First-principles data

- bare AlN(10-10), recoil ejection of Al from the surface, kick 50° from the outward normal at a random open azimuth to the Al atom, which has 3 Al-N bonds to the surface and lies 0.21 Å below the highest atom, 0.93 nm² cell at 0 K, one trajectory after a recoil of 22.91 eV: r2SCAN molecular dynamics gain in potential energy (at 58.77 fs) 11.07 eV, gain in potential energy (at 75.92 fs) 12.11 eV, gain in potential energy (at 96.04 fs) 12.47 eV
- clean GaP(110) surface, recoil ejection of P from the surface, P atom 2.13 Å below the topmost atom, with 4 P-Ga bonds to the surface, 11.29 eV recoil along the outward surface normal, 1.25 nm² cell, 0 K, single trajectory: r2SCAN molecular dynamics gain in potential energy (at 6.54 fs) 1.23 eV, gain in potential energy (at 13.72 fs) 3.12 eV, gain in potential energy (at 21.58 fs) 3.55 eV, gain in potential energy (at 30 fs) 4.82 eV, gain in potential energy (at 41.14 fs) 6.51 eV, gain in potential energy (at 52.16 fs) 7.22 eV